Computed values

| Crystal | System | Functional | Remark | Result |
|---|---|---|---|---|
| Q³ α-cristobalite SiO2(101) surface (4.9 SiOH nm⁻²) | band of the Si-O stretch of OH bonded to Hf and Si (mixed with the motion of the slab's own bonds; one mode per cell) at the reacting site after the step B-O-H* + Hf(NMe2)4 → B-O-Hf(NMe2)3* + HNMe2 (earlier: BCl3 binds at O-H and loses Cl as HCl, then H2O replaces the grafted group's Cl with OH, releasing HCl (twice)), simulation cell of 1.6 nm² | rev-vdW-DF2 | the product may have lower forms | ⟨d⟩ of the stretching bonds 1.665 angstrom |
| hydroxylated (-111) face of monoclinic-phase HfO2 with singly coordinated OH at 2.3 nm⁻² and bridging OH at 2.3 nm⁻² | band of the Hf-O stretch of O bonded to Hf and Mo (mixed with the Hf-O stretch of OH bonded to three Hf; the lower in wavenumber of 2 such; one mode per cell) at the reacting site after the step O-H* + O-MoO2Cl* → (O)2MoO2* + HCl (earlier: MoO2Cl2 binds at O-H and loses Cl as HCl), simulation cell of 1.3 nm² | rev-vdW-DF2 | other bonds also changed, which the equation doesn't show; the product may have lower forms | ⟨d⟩ of the stretching bonds 2.128 angstrom |
| β-Si3N4(0001) with 6.0 NH2/nm² and 6.0 NH/nm² | band of the Si-N stretch of NH bonded to Hf and Si (one mode per cell) at the reacting site before the step N-Hf(NH2)(NEtMe)2* + NH3 → N-Hf(NH2)2(NEtMe)* + HNEtMe (earlier: Hf(NEtMe)4 binds at N-H and loses NEtMe as HNEtMe, then NH3 replaces the grafted group's NEtMe with NH2, releasing HNEtMe), simulation cell of 1.5 nm² | r²SCAN+rVV10 | - | ⟨d⟩ of the stretching bonds 1.702 angstrom; k∥ (Cartesian, interatomic, along the bond) 21.3 eV/Å²; participation of the named motion in the band 45 % |
| clean p(2×2)-reconstructed Si(100) surface with asymmetric dimers | band of the Si-N stretch of N bonded to two C and Si (mixed with the N-C stretch of CH3 bonded to N; one mode per cell) at the reacting site after the step Hf(NEtMe)4 → Hf(NEtMe)3* + NEtMe*, simulation cell of 1.2 nm² | r²SCAN+rVV10 | the product may have lower forms | ⟨d⟩ of the stretching bonds 1.742 angstrom; k∥ (Cartesian, interatomic, along the bond) 18.8 eV/Å²; participation of the named motion in the band 47 % |